formula; space group; functional; remark; average first-shell bond length around the B site [Å]
B3AlN2As2; Pm; r2SCAN; doubtful: a label or description may not fit the structure that was computed; 1.767